Computed values

PBE gives a neutral C interstitial ($\mathrm{C_{i}}$) in PdNiP (palladium nickel phosphide) (P31m) (supercell of 27 atoms) a DOS within ~0.4 eV of E$_{F}$ of 0.528 states/eV per atom. rev-vdW-DF2 gives O incorporated on the N sublattice ($\mathrm{O_{N}}$) (next to 6 Hf) in ordered Hf$_{0.6}$Zr$_{0.4}$N (R-3m) (6.67% O substitution) a DOS within ~0.4 eV of E$_{F}$ of 0.316 states/eV per atom. rSCAN gives a neutral vacant As site ($\mathrm{Va_{As}}$) in SrMn$_{2}$As$_{2}$ (strontium manganese arsenide) (P-3m1) (-1.6% biaxial strain in the (0001) plane of the ordered structure, 30-atom supercell) (remark: doubtful) a DOS within ~0.4 eV of E$_{F}$ of 0.230 states/eV per atom and a spin polarization near the Fermi level of 7.08 %. PBE predicts that Zn incorporated on the Si sublattice ($\mathrm{Zn_{Si}}$) (next to 2 Co, 3 Ni, 1 Pt and 2 Si) in CoPtNi$_{2}$Si$_{4}$ (cobalt platinum nickel silicide) (P2$_{1}$/m) (12.5% Zn substitution) has a DOS within ~0.4 eV of E$_{F}$ of 0.325 states/eV per atom.